Computed values

According to r²SCAN, Hf4NiPt3 in Pm has a states at the Fermi level per eV per atom of its element (Hf 5d) of 0.79, a states at the Fermi level per eV per atom of its element (Ni 3d) of 0.30 and a states at the Fermi level per eV per atom of its element (Pt 5d) of 0.11.
At the r²SCAN level, the Sc-Mg-Zn-Ga compound ScMgZnGa in F-43m, #216 shows a states at the Fermi level per eV per atom of its element (Sc 3d) of 0.56, a states at the Fermi level per eV per atom of its element (Zn 3d) of 0.005, a states at the Fermi level per eV per atom of its element (Ga 4s) of 0.031 and a states at the Fermi level per eV per atom of its element (Ga 4p) of 0.14.